First-principles data

According to ωB97M-V//r2SCAN+rVV10, the reaction O-H* + HfCl4 → O-HfCl3* + HCl at a full inhibitor layer of benzotriazole (bound by benzotriazole + OH* → C6H4N3* + H2O; 4.2 per nm²), less one molecule per cell, on a-HfO2 with a surface OH coverage of 6.7 per nm² (1.19 nm² cell) (remark: not checked against measurements; one patch of a glass that a learned potential made) has a ΔE_rxn (separated reactants → separated products) of -0.91 eV.
At the transition-state theory on r2SCAN+rVV10 level, the reaction Ru(tmm)(CO)3 → Ru(tmm)(CO)2* + CO (Ru(tmm)(CO)3 = tricarbonyl(trimethylenemethane)ruthenium) at a full inhibitor layer of pyridine (bound by pyridine → pyridine*; 1.9 per nm²) on non-crystalline RuO2 skin on Ru(0001) carrying 3.8 OH groups per nm² (native oxide of ruthenium, modelled) (1.57 nm² cell, gas at 10 Pa) (remark: not checked against measurements; from a constrained structure, not a true saddle; one patch of a glass that a learned potential made; the reference layer relaxed to a lower form; the true top may be higher; with estimated vibrations) shows a common logarithm of the net per-site reaction rate in s⁻¹ at 150 °C, competition from other reactions ignored of -6.4, a common logarithm of the net per-site reaction rate in s⁻¹ at 250 °C, competition from other reactions ignored of -5.3 and a common logarithm of the net per-site reaction rate in s⁻¹ at 350 °C, competition from other reactions ignored of -4.6.
According to optB88-vdW//r2SCAN+rVV10, the reaction [C2H3O2]* + WF6 → F* + [C2H3O2]WF5* at a full inhibitor layer of acetic acid (bound by AcOH → C2H3O2* + ½ H2; 7.4 per nm²) on clean W(110) surface (1.48 nm² cell) (remark: not checked against measurements) has a ΔE_rxn (separated reactants → adsorbed products) of 0.25 eV.
According to transition-state theory on rev-vdW-DF2//r2SCAN+rVV10, the reaction O-H* + Ru(EtCp)(NC4H4) → O-Ru(NC4H4)* + EtCpH (Ru(EtCp)(NC4H4) = (ethylcyclopentadienyl)(pyrrolyl)ruthenium) on a-SiO2 with a surface OH coverage of 4.1 per nm² (1.45 nm² cell, gas at 10 Pa) (remark: this method missed its lab check on sticking probabilities; a lower path may exist; an upper limit; one patch of a glass that a learned potential made; the adsorbed and transition states count from slightly different forms of the surface; the reference surface relaxed to a lower form; the slab has a lower form) has a common logarithm of the net per-site reaction rate in s⁻¹ at 150 °C, competition from other reactions ignored of -17.6, a common logarithm of the net per-site reaction rate in s⁻¹ at 250 °C, competition from other reactions ignored of -12.2, a common logarithm of the net per-site reaction rate in s⁻¹ at 350 °C, competition from other reactions ignored of -9.5 and a common logarithm of the net per-site reaction rate in s⁻¹ at 450 °C, competition from other reactions ignored of -7.7.
At the r2SCAN+rVV10 level, H2 adsorbed on a full inhibitor layer of trichloro(propyl)silane (bound by Si(nPr)Cl3 → SiC3H7Cl2* + Cl*; 1.7 per nm²) on bare TiN(100) (1.78 nm² cell) shows a minimum H(molecule)–Ti(surface) distance of 2.19 Å and a total Bader charge of the adsorbed molecule of 0.00 e.
At the transition-state theory on r2SCAN+rVV10 level, the reaction [C5H4N]* + Ru(chd)(CO)3 → [C5H4N]Ru(chd)(CO)2* + CO (Ru(chd)(CO)3 = tricarbonyl(1,3-cyclohexadiene)ruthenium) at a full inhibitor layer of pyridine (bound by pyridine → C5H4N* + ½ H2; 4.7 per nm²) on bare Cu(111) (1.48 nm² cell, gas at 10 Pa) (remark: not checked against measurements; a surface atom is drawn up, over an unknown barrier; from a constrained structure, not a true saddle; the final products' energy is unknown; with estimated vibrations) shows a common logarithm of the net per-site reaction rate in s⁻¹ at 150 °C, competition from other reactions ignored of -38.0, a common logarithm of the net per-site reaction rate in s⁻¹ at 250 °C, competition from other reactions ignored of -30.8 and a common logarithm of the net per-site reaction rate in s⁻¹ at 350 °C, competition from other reactions ignored of -25.9.
At the transition-state theory on optB88-vdW//r2SCAN+rVV10 level, bis(cyclopentadienyl)ruthenium adsorbed on β-phase Si3N4 (0001) facet with areal densities [Si-H] = 6.0 nm⁻² and [NH] = 6.0 nm⁻² (1.50 nm² cell) (remark: not checked against measurements) shows a molecular desorption activation energy from the local Arrhenius slope at 250 °C of 0.62 eV, a log10 of the molecular desorption rate constant in s⁻¹ at 150 °C of 9.3, a log10 of the molecular desorption rate constant in s⁻¹ at 250 °C of 10.7, a log10 of the molecular desorption rate constant in s⁻¹ at 350 °C of 11.6 and a log10 of the molecular desorption rate constant in s⁻¹ at 450 °C of 12.3.
According to transition-state theory on rev-vdW-DF2//r2SCAN+rVV10, the reaction C8H10N* + H2 → PhNMe2 + H* at a full inhibitor layer of N,N-dimethylaniline (bound by PhNMe2 → C8H10N* + ½ H2; 1.9 per nm²) on clean Ru(0001) surface (1.57 nm² cell, gas at 10 Pa) (remark: r2SCAN+rVV10 missed its lab check on layers' densities and losses; a lower path may exist; the saddle may be that of another motion) has an Arrhenius activation energy at 250 °C, relative to the adsorbed state of 0.52 eV, a log k (base 10, k in s⁻¹) for the surface reaction from the adsorbed state at 250 °C of 7.0, a log10(k_rev/s⁻¹) at 250 °C of 3.9 and a log10 of the reactive sticking probability at 250 °C of -10.5.
According to r2SCAN+rVV10, the reaction O-H* + MoO2Cl2 → O-MoO2Cl* + HCl at a full inhibitor layer of pyridine (bound by pyridine → C5H4N* + H*; 2.0 per nm²) on amorphous MoO3, OH coverage 4.1 nm⁻² (native MoOx model) (1.46 nm² cell) (remark: not checked against measurements; a structure isn't fully relaxed; from a constrained structure, not a true saddle; its electronic state is in doubt; one patch of a glass that a learned potential made) has a surface reaction barrier starting from the adsorbed state of 0.94 eV.
At the transition-state theory on HSE06-D3(BJ)//r2SCAN+rVV10 level, the reaction Si-H* + MoF6 → Si-MoF5* + HF on H-terminated 4H-SiC(0001) (one H per surface Si atom) (0.98 nm² cell, gas at 10 Pa) (remark: r2SCAN+rVV10 missed its lab check on sticking probabilities; an electron probably moves on adsorption; its electronic state is in doubt; on the hexagonally stacked one of this polytype's two terraces; with estimated vibrations) shows a common logarithm of the net per-site reaction rate in s⁻¹ at 150 °C, competition from other reactions ignored of -23.2, a common logarithm of the net per-site reaction rate in s⁻¹ at 250 °C, competition from other reactions ignored of -18.8, a common logarithm of the net per-site reaction rate in s⁻¹ at 350 °C, competition from other reactions ignored of -15.7 and a common logarithm of the net per-site reaction rate in s⁻¹ at 450 °C, competition from other reactions ignored of -13.5.
According to transition-state theory on r2SCAN+rVV10, the reaction MoCl5 → MoCl4* + Cl* at a full inhibitor layer of aniline (bound by aniline + OH* → C6H6N* + H2O; 4.9 per nm²) on hydroxylated wurtzite ZnO(0001), with 5.6 bridging OH per nm² (1.44 nm² cell, gas at 10 Pa) (remark: not checked against measurements; a structure isn't fully relaxed; from a constrained structure, not a true saddle; the adsorbed precursor is ionized, so this holds only at about one per cell; the final products' energy is unknown; the polar slab has an unscreened field; with estimated vibrations) has a common logarithm of the net per-site reaction rate in s⁻¹ at 250 °C, competition from other reactions ignored of -61.5, a common logarithm of the net per-site reaction rate in s⁻¹ at 400 °C, competition from other reactions ignored of -48.0 and a common logarithm of the net per-site reaction rate in s⁻¹ at 550 °C, competition from other reactions ignored of -39.3.
At the ωB97M-V//r2SCAN+rVV10 level, the reaction Ru(acac)(CO)2* + H2 → RuH(CO)2* + Hacac on hydroxylated monoclinic ZrO2(-111), with 4.5 bridging OH per nm², carrying the product of Ru(acac)2(CO)2 → Ru(acac)(CO)2* + acac* (1.33 nm² cell) (remark: not checked against measurements; a higher saddle may lie on the way; the precursor's own reaction is doubtful) shows a surface reaction barrier starting from the adsorbed state of 1.43 eV and a transition-state level, with the zero of energy at the separated reactants of 1.32 eV.
According to r2SCAN+rVV10, tetrakis(dimethylamido)hafnium adsorbed on a full inhibitor layer of 3-hexyne (bound by hexyne → C6H9* + ½ H2; 3.2 per nm²), less one molecule per cell, on clean distorted cubic-phase TaN(100) (1.54 nm² cell) (remark: the ideal slab's distortion is peculiar to this cell) has a minimum H(molecule)–Ta(surface) distance of 2.28 Å, a precursor Hf height above the top non-hydrogen atom of the undisturbed layer of 0.8 Å and a total Bader charge of the adsorbed molecule of 0.04 e.
According to ωB97M-V//r2SCAN+rVV10, the reaction Ru(C6H6)(chd·H)* + H2 → RuH(C6H6)* + chd·H2 on Si(100)-(2×1), with one H on each dimer atom, carrying the product of Si-H* + Ru(C6H6)(chd) → Si-Ru(C6H6)(chd·H)* (1.18 nm² cell) (remark: not checked against measurements; the gaseous product is hardly bound there) has a ΔE_rxn (separated reactants → adsorbed products) of 0.56 eV.
According to optB88-vdW//r2SCAN+rVV10, MoO2Cl2 adsorbed on a full inhibitor layer of 1-octanethiol (bound by OctSH → C8H17S* + ½ H2; 5.9 per nm²), less one molecule per cell, on clean Mo(110) surface (1.54 nm² cell) (remark: not checked against measurements; it binds more strongly between the inhibitors; the adsorbed precursor has a lower state, perhaps behind a barrier; the reference layer relaxed to a lower form) has an energy change on adsorption of the intact molecule (negative if bound) of -0.77 eV.
At the transition-state theory on ωB97M-V//r2SCAN+rVV10 level, the reaction F* + Hf(MeCp)2Me(OMe) → OMe* + Hf(MeCp)2MeF (Hf(MeCp)2Me(OMe) = methoxo(methyl)bis(methylcyclopentadienyl)hafnium) on amorphous Al2O3 bearing 7.2 fluorine atoms per square nanometer (2.22 nm² cell, gas at 10 Pa) (remark: not checked against measurements; one patch of a glass that a learned potential made; the slab has a lower form) shows an Arrhenius activation energy for desorption of the gaseous product at 250 °C of 1.31 eV and a lg(k_des/s⁻¹) for gaseous product desorption, T = 250 °C of 6.6.